Computed values

vanadium–selenium neutral-atom pair in isolation, lowest state found, V(r)/(Z_1Z_2e²/4πε_0r)
functional: scalar-relativistic r2SCAN
remark: not checked against measurements
ratio of the interatomic potential to the unscreened nuclear Coulomb repulsion at 0.6 Å: 0.0388
ratio of the interatomic potential to the unscreened nuclear Coulomb repulsion at 0.7 Å: 0.0275
ratio of the interatomic potential to the unscreened nuclear Coulomb repulsion at 0.8 Å: 0.0198

O2 adsorbed on bare Ti-terminated TiN(111), coverage 1.08 per nm², reacted: split into 2 × O (on Ti), 1 O-O bond opened
functional: r2SCAN+rVV10
remark: the slab's magnetism is unchecked; the slab's magnetism is probably much exaggerated
length of the shortest adsorbate-to-surface O-Ti bond: 1.94 Å

the gas-phase oxidative addition Ru(PhEt) + NH3 → RuH(PhEt)(NH2), PhEt: ethylbenzene
functional: ωB97X-D3(BJ)
N–H distance in the product (broken bond): 2.37 Å
MBO of the broken N–H bond in the product: 0.06
length of the newly formed Ru–N bond in the product: 1.90 Å
product Mayer bond order for the newly created Ru–N bond: 1.04
length of the newly formed Ru–H bond in the product: 1.62 Å
product Mayer bond order for the newly created Ru–H bond: 0.89

cyclo[C(CH2CH3)(SiI3)CHCHCHCH] adsorbed on Si-terminated NiSi2(111)
functional: rev-vdW-DF2
d(C_ads–Si_surf), shortest: 1.98 Å
max. C-C bond length (adsorbate): 1.58 Å
d_C–Si of the adsorbed species: 1.94 Å
longest Si–I bond in the adsorbed species: 2.49 Å

a-InGaZnO4, In atom (bonded to 5 O; to 4 O without the defect; 3.04 Å from the defect) at an O vacancy holding one H (charge +1; as H on metal; the missing O was bonded to 2 In and 1 Ga; nearest metals Ga at 1.8 Å, In at 2.2 Å, In at 3.0 Å, Ga at 3.7 Å and Ga at 3.7 Å)
functional: r²SCAN
remark: such values missed their lab check, which had only other elements; a learned potential made the glass
C_Q(¹¹⁵In): 262 MHz
quadrupole asymmetry parameter η: 0.45

wurtzite ZnO alloyed with Li and Y at 16.7% and 16.7% of the cation sites, respectively, fully relaxed Zn32Li8Y8O48 supercell, one special quasi-random structure
functional: r2SCAN+rVV10
remark: not checked against measurements
piezoelectrically stiffened longitudinal sound velocity along the c axis: 5.89 km s⁻¹

AlAs, cobalt dopant on an aluminum site, defect density 1e20 cm-3, -1 charge state, 3 unpaired spins, electron-phonon scattering not included
functional: r2SCAN + T-matrix and Boltzmann transport
remark: this method missed its lab check on dopants that give free carriers; the defect's scattering is probably a little low; leaves out scattering by the defect's spin or reorientation
LTC at 300 K with a 20 nm boundary MFP: 8.25 W/(m K)
LTC at 300 K with a 100 nm boundary MFP: 20.2 W/(m K)
LTC at 300 K with a 1000 nm boundary MFP: 41.6 W/(m K)

Ir(111) with adsorbed SiClCH3
functional: r2SCAN+rVV10//rev-vdW-DF2
remark: the same calculation in rev-vdW-DF2 missed its lab check
E_f (vs. CH4(g), SiH4(g), HCl(g), H2(g)): -3.13 eV

reaction NH2* + NH* → NH3* + N* on Mo/N-terminated β-Mo2N(001)
functional: harmonic transition-state theory on rev-vdW-DF2
remark: this method missed its lab check on barriers
log10 of the forward rate constant in site⁻¹ s⁻¹ at 200 °C and unit coverages: 3.3
log10 of the forward rate constant in site⁻¹ s⁻¹ at 300 °C and unit coverages: 5.0
log10 of the forward rate constant in site⁻¹ s⁻¹ at 400 °C and unit coverages: 6.2

H_O (one H on an O site) in amorphous In-Ga-Zn oxide with In:Ga:Zn = 1:2:1, mean over sites, EF = E_CBM, vs. ½O2 and ½H2
functional: DD-PBE0
remark: a learned potential made the glass; not checked against measurements; some of its traps are shallow in r2SCAN, and may ionise in a larger cell
formation energy in charge state -1: 3.98 eV

hexagonal Ru in P63/mmc, hexagonal, sulfur in an interstitial position
functional: r²SCAN
relaxation volume in a 216-site supercell: 18.9 Å³
nearest defect atom–Ru distance: 2.13 Å
Q_Bader(S), defect atom: -0.53 e

Na2Si2O5 (amorphous), reaction Na-O + H2O → Na-OH + H-O of one molecule with one Na-O bond, at a representative 2.33 Å Na–O bond, with the attacked Na coordinated by 5 O, and the leaving O by 1 Si and 3 Na at 94°, 101° and 113° to that bond
functional: rev-vdW-DF2 on r2SCAN+rVV10 geometries
remark: barely checked against measurements; a learned potential made the glass; other bonds change too; probably about 0.2 eV too low, to judge by coupled cluster on molecules; the search is unsure in glasses with a metal; the attacked bond doesn't fully break
energy of the activated complex relative to the free gas and the bare glass: 0.80 eV
transition-state energy above the molecule's lowest state beside the bond: 1.42 eV

silanol-terminated SiO2(101) in the α-cristobalite structure, αOH = 4.9 OH/nm² (single silanols only), reaction O-Hf(OEt)3* + H2O → O-Hf(OH)(OEt)2* + EtOH (co-reactant's ligand exchange; following O-H* + Hf(OEt)4 → O-Hf(OEt)3* + EtOH; the grafted Hf is bonded to one O and one OH of the surface), 1.63 nm² surface cell
functional: ωB97M-V//r2SCAN+rVV10
remark: r2SCAN+rVV10 missed its lab check on barriers
activation energy from the adsorbed state: 0.51 eV
relative energy of the transition state (zero = separated reactants): -0.35 eV
barrier for the back reaction of the adsorbed products: 0.28 eV
Ea,overall incl. desorption (largest energy increase from any state to a later one): 1.40 eV

hydroxylated monoclinic HfO2(-111), with 2.3 terminal OH and 2.3 bridging OH per nm², C atom (in C5H7O2; bonded to 3 H and C; one of 2 alike) of reacted acetylacetone (enol) (split into C5H7O2 (on Hf) and H (on O)), coverage 0.76 per nm²
functional: r2SCAN+rVV10
remark: other products may be lower
d_min(C–H): 1.09 Å
longest C–H bond length: 1.10 Å
r(C-C): 1.50 Å
height h above the top non-H atom of the adsorbate-free slab: 2.2 Å

Si-O bond breaking (Ga silicate cluster: Si(OH)3-OGa(OH)2(H2O), etching species: OH⁻, solvent: water), extra explicit waters: 3, etchant: 1 M, mechanism: associative, path: alternative to the lowest found
functional: ωB97M-V/C-PCM//B3LYP-D4
remark: this method missed its lab check; the metal has fewer neighbors than in many solids, so may react far more easily than its film; the metal may hold too few waters; forms with a further bridge, which can be much lower, were left out
ΔG‡ at 25 °C (maximum rise in G from the reactants or any prior minimum): 116.2 kJ/mol

amorphous Al2O3 with 7.2 OH per nm², Mo(CO)6 adsorbed on a full inhibitor layer of bis(dimethylamino)dimethylsilane (bound by SiMe2(NMe2)2 + H* → SiC4H12N* + C2H7N; 1.8 per nm²), less one molecule per cell,, 1.11 nm² cell, gas at 10 Pa
functional: transition-state theory on r2SCAN+rVV10
remark: not checked against measurements; one patch of a glass that a learned potential made; the slab has a lower form; with estimated vibrations
log10 of the fractional coverage of physisorbed or chemisorbed intact molecules in equilibrium with the gas at 250 °C, not counting reactions: -5.8

amorphous In-Ga-Zn oxide (In:Ga:Zn = 2:2:1), In atom (bonded to 7 O; 3.27 Å from the defect) at interstitial H (charge -1; as a hydroxyl; nearest metals Zn at 2.6 Å, In at 2.7 Å, In at 2.8 Å, In at 3.0 Å and Ga at 3.2 Å)
functional: LAK on r2SCAN geometries
remark: such values missed their lab check, which had only other elements; a learned potential made the glass; metals trap two of the electrons, and in HSE06 such forms are almost never as stable as charge +1; includes a lasting rearrangement of the glass
C_Q(¹¹⁵In): 233 MHz

ZnO, complex of a copper dopant on a zinc site and a zinc vacancy, charge -2, spin 1/2, about Cs symmetry, nucleus: Cu with 4 O at 1.82 to 2.08 Å, part of the defect and with the most spin
functional: PBEsol on HSE06 geometries
remark: not checked against measurements
⁶³Cu quadrupole coupling constant CQ: -60.9 MHz

the fcc Ir(111) / 1 atomic plane of hcp Ru(0001) / fcc Ir(111) junction, listed from the bottom up, strained by up to 0.4%, close-packed rows parallel, the two leads twinned
functional: r²SCAN
remark: an idealized interface
interlayer distance between Ru and the upper Ir: 2.16 Å
minimum interatomic distance d(Ru–Ir) from the Ru to the upper Ir: 2.67 Å

decomposition of adsorbed Mo(C2H5)F4 to adsorbed MoF4 and adsorbed C2H5 on the Mo(110) surface
functional: RPBE//rev-vdW-DF2
remark: DFT didn't follow the whole path
Ea from the adsorbed reactant: 0.15 eV

gaseous TaCl(OH), name: chloro(hydroxo)tantalum
functional: ωB97X-D3(BJ)
remark: a ground state's spin is unsure
vibrational zero-point energy: 0.374 eV
harmonic wavenumber of the lowest-frequency vibration: 34 cm⁻¹
max. harmonic vib. freq.: 4008 cm⁻¹

gas-phase reaction SiCl3(CH2CH2CH3) + Si(OSiH3)3 → SiCl2(CH2CH2CH3) + SiCl(OSiH3)3, second reactant: a molecular model of an E′ centre, which is a threefold Si with an unpaired electron; surface modeled: silica
functional: transition-state theory with Eckart tunneling on r2SCAN-D4//ωB97X-D3(BJ)
remark: not checked against measurements
log10 of the high-pressure-limit rate constant (cm³ molecule⁻¹ s⁻¹) at 100 °C: -23.7
log10 of the high-pressure-limit rate constant (cm³ molecule⁻¹ s⁻¹) at 200 °C: -22.3
log10 of the high-pressure-limit rate constant (cm³ molecule⁻¹ s⁻¹) at 300 °C: -21.3
log10 of the high-pressure-limit rate constant (cm³ molecule⁻¹ s⁻¹) at 400 °C: -20.6

gaseous MoO(OH), name: hydroxooxomolybdenum
functional: binary-encounter-Bethe (BEB) theory on Hartree-Fock orbitals with an ωB97M-V threshold
remark: not checked against measurements; Hartree-Fock's electronic state may differ from DFT's
σ_ion (total, electron impact, 50 eV): 6.87 Å²
σ_ion (total, electron impact, 70 eV): 7.49 Å²
σ_ion (total, electron impact, 100 eV): 7.54 Å²
σ_ion (total, electron impact, 200 eV): 6.37 Å²
σ_ion (total, electron impact, 500 eV): 3.94 Å²
σ_ion (total, electron impact, 1000 eV): 2.44 Å²

tetragonal TiPbO3 in P4mm, tetragonal, nickel in an interstitial position
functional: r²SCAN
remark: this charge state isn't settled
closest nickel–oxygen distance, charge state +3: 1.84 Å
closest nickel–oxygen distance, charge state +2: 1.85 Å
closest nickel–oxygen distance, charge state +1: 1.97 Å
closest nickel–oxygen distance, charge state 0: 1.91 Å

abstraction reaction Al(CH3)2Cl + CH3 → Al(CH2)(CH3)Cl + CH4 in the gas phase
functional: CCSD(T)//ωB97X-D3(BJ)
remark: the same calculation in ωB97M-V missed its lab check on activation energies
doublet TS enthalpy relative to isolated reactants (T = 298 K): 47.7 kJ/mol

parallel-stacked bilayer WS2 in AbA BcB registry, -2% in-plane biaxial strain, sites labeled bottom to top, uppercase for anions and lowercase for cations
functional: r2SCAN+rVV10
remark: not checked against measurements
net number of electrons transferred per unit area from the lower layer to the upper layer: 1.43 ×10¹² cm⁻²

WSi2 in I4/mmm, free-standing 0.44 nm diameter [001] nanowire, 9 atoms per repeat, as W3Si6, 300 K, current along the wire
functional: RPBE on rescaled r2SCAN geometries
remark: not checked against measurements; partly reconstructed from the ideal cut
ballistic conductance for a Fermi level shift of -0.2 eV: 2.05 G₀
ballistic conductance for a Fermi level shift of -0.1 eV: 1.66 G₀
ballistic conductance for a Fermi level shift of +0.1 eV: 1.65 G₀
ballistic conductance for a Fermi level shift of +0.2 eV: 1.91 G₀

Mo(110)/monoclinic HfO2(010)/Mo(110) with an excess of 5.6 O atoms nm⁻², Mo atom (bonded to 2 O at 2.04 to 2.22 Å and 8 Mo at 2.58 to 3.25 Å; in the electrode's outer plane) in a stack
functional: PBEsol ΔSCF on r2SCAN geometries
remark: atoms' shifts narrowly missed their lab check; one small model of the interface
Mo 3d5/2 binding energy relative to the Fermi level, calibrated to one measured line: 228.36 eV
Mo 3d binding energy shift relative to the average peak position in the electrode interior: 0.18 eV
Mo 3d core-level shift in the initial-state approximation, referenced to the mean line inside the electrode: 0.33 eV
final-state contribution to the Mo 3d core-level shift relative to the mean line inside the electrode: -0.15 eV

gas-phase dissociative electron attachment e⁻ + CoMe(CO)2 → Co(CO)2⁻ + CH3
functional: ωB97M-V//ωB97X-D3(BJ)
remark: not checked against measurements; a ground state's spin is unsure; spin-contaminated
reaction threshold energy from thermochemistry at 0 K: 1.27 eV

strontium–gold neutral-atom pair in isolation, lowest state found, referenced to the free atoms
functional: scalar-relativistic LDA
remark: not checked against measurements
V(r = 0.8 Å): 656.4 eV
V(r = 0.9 Å): 399.3 eV
V(r = 1 Å): 246.5 eV
V(r = 1.1 Å): 154.8 eV
V(r = 1.2 Å): 98.53 eV
V(r = 1.3 Å): 63.11 eV

cubic zinc-blende AlN with 25% of the cations substituted by Ca and 12.5% by Ta, fully relaxed Al30Ca12Ta6N48 supercell, one special quasi-random structure
functional: r2SCAN+rVV10
V/N_cation: 24.69 Å³

aqueous cleavage of the Si-O bond of Si(CH3)(OCH3)(CH2OC(O)(C(CH3)(=CH2)))-OCH3 by acid hydrolysis with H3O⁺, 3 additional explicit water molecules, 1 M etchant, associative mechanism
functional: ωB97M-V/SMD//B3LYP-D4
remark: this method missed its lab check; probably too high, as the hydronium must stay beside the bond
electronic energy of the reactant complex relative to the isolated reactants: -54.8 kJ/mol
electronic energy of TS1 (Si–O bond formation and H transfer) relative to the separated reactants: -12.3 kJ/mol
electronic energy of INT (adduct) relative to infinitely separated reactants: -25.5 kJ/mol
electronic energy of TS2 (Si-O bond cleavage and H transfer) relative to the separated reactants: -7.1 kJ/mol
electronic energy of the exit-channel complex relative to the separated-reactant asymptote: -51.5 kJ/mol